Calculated properties

Q: What does r2SCAN+U give for orthorhombic Ba$_2$NiPdO$_5$ (Cmc2$_1$)?
A: The shear modulus G is 37.4 GPa, the Young's modulus is 98.0 GPa, the Poisson ratio (ν) is 0.31, the calculated density is 6.36 g cm⁻³, the bulk modulus (K) is 81.1 GPa and the universal elastic anisotropy (A$_U$) is 0.83.

Task: estimate the r2SCAN result for half-Heusler MnPdSb.
Answer: shear modulus G 29.3 GPa, Young's modulus 80.2 GPa, Poisson ratio (ν) 0.37, calculated density 7.87 g cm⁻³, bulk modulus (K) 103 GPa and universal elastic anisotropy (A$_U$) 0.68

Task: estimate the r2SCAN result for cubic Pr$_4$MgCo (F-43m).
Answer: shear modulus G 16.6 GPa, Young's modulus 43.6 GPa, Poisson ratio (ν) 0.31, calculated density 6.11 g cm⁻³, bulk modulus (K) 38.4 GPa and universal elastic anisotropy (A$_U$) 0.16

Task: estimate the r2SCAN+rVV10 result for triclinic AuGeF$_6$ (P-1).
Answer: shear modulus G 14.1 GPa, Young's modulus 37.2 GPa, Poisson ratio (ν) 0.32, calculated density 6.20 g cm⁻³, bulk modulus (K) 30.3 GPa and universal elastic anisotropy (A$_U$) 14

Q: What does r2SCAN give for monoclinic Li$_6$Y(BO$_3$)$_3$ (P2$_1$/c)?
A: The shear modulus G is 43.4 GPa, the Young's modulus is 111 GPa, the Poisson ratio (ν) is 0.28, the calculated density is 2.73 g cm⁻³, the bulk modulus (K) is 83.7 GPa and the universal elastic anisotropy (A$_U$) is 0.36.

Q: What does r2SCAN give for NaBa2OsO6 (Fm-3m)?
A: The shear modulus G is 49.4 GPa, the Young's modulus is 126 GPa, the Poisson ratio (ν) is 0.28, the calculated density is 6.84 g cm⁻³, the bulk modulus (K) is 94.2 GPa and the universal elastic anisotropy (A$_U$) is 0.01.

Task: estimate the r2SCAN result for triclinic In$_3$Ga$_4$Sn$_2$ (P-1).
Answer: shear modulus G 7.3 GPa, Young's modulus 20.9 GPa, Poisson ratio (ν) 0.42, calculated density 6.62 g cm⁻³, bulk modulus (K) 45.0 GPa and universal elastic anisotropy (A$_U$) 4.9

Q: What does r2SCAN give for orthorhombic La$_2$RhCuZn$_4$ (Amm2)?
A: The shear modulus G is 25.0 GPa, the Young's modulus is 67.6 GPa, the Poisson ratio (ν) is 0.35, the calculated density is 7.59 g cm⁻³, the bulk modulus (K) is 72.2 GPa and the universal elastic anisotropy (A$_U$) is 2.3.

Task: estimate the r2SCAN result for ZrNb2Ga2 (P4/mbm).
Answer: shear modulus G 100 GPa, Young's modulus 247 GPa, Poisson ratio (ν) 0.23, calculated density 7.84 g cm⁻³, bulk modulus (K) 155 GPa and universal elastic anisotropy (A$_U$) 0.14

Task: estimate the r2SCAN result for rhombohedral Sc$_4$Co$_2$Pd (R-3m).
Answer: shear modulus G 41.2 GPa, Young's modulus 106 GPa, Poisson ratio (ν) 0.29, calculated density 5.39 g cm⁻³, bulk modulus (K) 83.0 GPa and universal elastic anisotropy (A$_U$) 1.0

Q: What does r2SCAN+U give for monoclinic Ba$_2$LaMoO$_6$ (C2/m)?
A: The shear modulus G is 41.4 GPa, the Young's modulus is 112 GPa, the Poisson ratio (ν) is 0.35, the calculated density is 6.29 g cm⁻³, the bulk modulus (K) is 127 GPa and the universal elastic anisotropy (A$_U$) is 1.1.

Task: estimate the r2SCAN result for monoclinic Zn$_4$O(AsO$_4$)$_2$ (P2$_1$/c).
Answer: shear modulus G 40.3 GPa, Young's modulus 107 GPa, Poisson ratio (ν) 0.33, calculated density 5.15 g cm⁻³, bulk modulus (K) 104 GPa and universal elastic anisotropy (A$_U$) 0.37

Q: What does r2SCAN+rVV10 give for monoclinic Y$_6$SnTe$_2$Se$_3$ (C2/m)?
A: The shear modulus G is 41.7 GPa, the Young's modulus is 105 GPa, the Poisson ratio (ν) is 0.26, the calculated density is 5.99 g cm⁻³, the bulk modulus (K) is 72.8 GPa and the universal elastic anisotropy (A$_U$) is 1.6.

Task: estimate the r2SCAN result for tetragonal Y$_2$AgAu (P4/mmm).
Answer: shear modulus G 32.4 GPa, Young's modulus 85.9 GPa, Poisson ratio (ν) 0.33, calculated density 8.56 g cm⁻³, bulk modulus (K) 82.7 GPa and universal elastic anisotropy (A$_U$) 0.03

Task: estimate the r2SCAN result for Pt3AuO6 (Cmmm).
Answer: shear modulus G 41.6 GPa, Young's modulus 118 GPa, Poisson ratio (ν) 0.41, calculated density 12.3 g cm⁻³, bulk modulus (K) 219 GPa and universal elastic anisotropy (A$_U$) 15

Q: What does r2SCAN give for Mg5HfPt6 (Cmmm)?
A: The shear modulus G is 62.4 GPa, the Young's modulus is 164 GPa, the Poisson ratio (ν) is 0.31, the calculated density is 12.7 g cm⁻³, the bulk modulus (K) is 143 GPa and the universal elastic anisotropy (A$_U$) is 0.74.

Task: estimate the r2SCAN result for ZrZnIn (Amm2).
Answer: shear modulus G 57.9 GPa, Young's modulus 145 GPa, Poisson ratio (ν) 0.25, calculated density 7.63 g cm⁻³, bulk modulus (K) 97.5 GPa and universal elastic anisotropy (A$_U$) 0.40

Q: What does r2SCAN+rVV10 give for pyrite-type CdSe$_2$ (Pa-3)?
A: The shear modulus G is 22.5 GPa, the Young's modulus is 60.1 GPa, the Poisson ratio (ν) is 0.33, the calculated density is 6.14 g cm⁻³, the bulk modulus (K) is 60.5 GPa and the universal elastic anisotropy (A$_U$) is 0.05.

Q: What does r2SCAN give for Ta4Nb2C5 (C2/m)?
A: The shear modulus G is 179 GPa, the Young's modulus is 440 GPa, the Poisson ratio (ν) is 0.23, the calculated density is 12.2 g cm⁻³, the bulk modulus (K) is 272 GPa and the universal elastic anisotropy (A$_U$) is 0.16.

Task: estimate the r2SCAN result for Fe3Ni3Pt2 (Pmmm).
Answer: shear modulus G 93.7 GPa, Young's modulus 245 GPa, Poisson ratio (ν) 0.30, calculated density 12.2 g cm⁻³, bulk modulus (K) 208 GPa and universal elastic anisotropy (A$_U$) 0.59

Task: estimate the r2SCAN result for monoclinic LaCu$_2$O$_4$ (C2/c).
Answer: shear modulus G 51.8 GPa, Young's modulus 140 GPa, Poisson ratio (ν) 0.35, calculated density 6.51 g cm⁻³, bulk modulus (K) 152 GPa and universal elastic anisotropy (A$_U$) 1.4

Task: estimate the r2SCAN result for Dy2Be2GeO7 (P-421m).
Answer: shear modulus G 89.9 GPa, Young's modulus 229 GPa, Poisson ratio (ν) 0.27, calculated density 6.73 g cm⁻³, bulk modulus (K) 169 GPa and universal elastic anisotropy (A$_U$) 0.10

Q: What does r2SCAN+rVV10 give for triclinic CsSb$_2$Se$_4$ (P-1)?
A: The shear modulus G is 12.1 GPa, the Young's modulus is 30.7 GPa, the Poisson ratio (ν) is 0.26, the calculated density is 5.29 g cm⁻³, the bulk modulus (K) is 19.9 GPa and the universal elastic anisotropy (A$_U$) is 2.1.

Q: What does r2SCAN+rVV10 give for tetragonal Cu$_2$InAlTe$_4$ (I-42m)?
A: The shear modulus G is 24.0 GPa, the Young's modulus is 63.0 GPa, the Poisson ratio (ν) is 0.31, the calculated density is 5.70 g cm⁻³, the bulk modulus (K) is 55.7 GPa and the universal elastic anisotropy (A$_U$) is 0.77.

Q: What does r2SCAN give for tetragonal Hf$_4$IrCu (P4/mmm)?
A: The shear modulus G is 62.3 GPa, the Young's modulus is 164 GPa, the Poisson ratio (ν) is 0.31, the calculated density is 14.3 g cm⁻³, the bulk modulus (K) is 146 GPa and the universal elastic anisotropy (A$_U$) is 0.30.

Q: What does r2SCAN give for TaNi5Zn2 (I4/mmm)?
A: The shear modulus G is 93.8 GPa, the Young's modulus is 243 GPa, the Poisson ratio (ν) is 0.30, the calculated density is 10.7 g cm⁻³, the bulk modulus (K) is 200 GPa and the universal elastic anisotropy (A$_U$) is 0.84.

Task: estimate the r2SCAN result for Nb2PdCu (P4/mmm).
Answer: shear modulus G 54.3 GPa, Young's modulus 149 GPa, Poisson ratio (ν) 0.37, calculated density 9.55 g cm⁻³, bulk modulus (K) 188 GPa and universal elastic anisotropy (A$_U$) 10

Q: What does r2SCAN give for hexagonal SmPdPb (P-62m)?
A: The shear modulus G is 34.8 GPa, the Young's modulus is 92.4 GPa, the Poisson ratio (ν) is 0.33, the calculated density is 11 g cm⁻³, the bulk modulus (K) is 89.7 GPa and the universal elastic anisotropy (A$_U$) is 1.0.

Task: estimate the r2SCAN result for tetragonal Y$_2$Ni$_4$Ge$_3$P (P4mm).
Answer: shear modulus G 64.6 GPa, Young's modulus 167 GPa, Poisson ratio (ν) 0.29, calculated density 7.14 g cm⁻³, bulk modulus (K) 135 GPa and universal elastic anisotropy (A$_U$) 0.24

Task: estimate the r2SCAN result for monoclinic La$_2$Rh$_3$Ir$_3$B$_4$ (P2/m).
Answer: shear modulus G 102 GPa, Young's modulus 267 GPa, Poisson ratio (ν) 0.30, calculated density 12.1 g cm⁻³, bulk modulus (K) 222 GPa and universal elastic anisotropy (A$_U$) 1.2

Q: What does r2SCAN give for tetragonal Sc$_2$Pd$_9$In (P4/mmm)?
A: The shear modulus G is 53.8 GPa, the Young's modulus is 145 GPa, the Poisson ratio (ν) is 0.35, the calculated density is 10.2 g cm⁻³, the bulk modulus (K) is 159 GPa and the universal elastic anisotropy (A$_U$) is 1.5.

Task: estimate the r2SCAN result for hexagonal Ti$_2$Cr$_3$Si (P6$_3$/mmc).
Answer: shear modulus G 74.9 GPa, Young's modulus 200 GPa, Poisson ratio (ν) 0.33, calculated density 5.86 g cm⁻³, bulk modulus (K) 199 GPa and universal elastic anisotropy (A$_U$) 0.32